DFT results

Within DFT (r2SCAN), Ti replacing Al at the coincidence interface of IrAl(110) with O-terminated α-quartz SiO2(0001) (solute at an Al site, 0.9 Å from the interface plane, 1.27 nm² of interface per solute atom, matching 10:6 surface unit cells, rotated 0°, SiO2 at 1.4% and -0.6% strain) (remark: not checked against measurements; an idealized interface, with no sites tried inside the SiO2; the partner has distorted; the host has moments that may be an artifact) is found to have an energy of the segregated solute minus that of the solute on a substitutional site in bulk IrAl of -0.59 eV.